First-principles data

| compound | case | functional | remark | initial-state chemical shift of the O 1s binding energy from its mean in the defect-free film [eV] | initial-state oxygen 1s core-electron binding energy minus that of the same atom without the defect [eV] |
|---|---|---|---|---|---|
| a-InGaZnO<sub>4</sub> at a low density of 4.75 g/cm³ | O atom (bonded to 2 In and 2 Zn; 3.16 Å from the defect) at interstitial H (charge -1; as H on metal; nearest metals Zn at 1.7 Å, In at 1.8 Å, Zn at 2.9 Å, In at 3.2 Å and Ga at 3.3 Å) | DFT-r2SCAN | not checked against measurements; a learned potential made the glass; usually not the lowest form at this charge; without the cell's charged background, about 0.2 eV higher per unit of positive charge; with the core hole its sign may differ | -0.17 | -0.28 |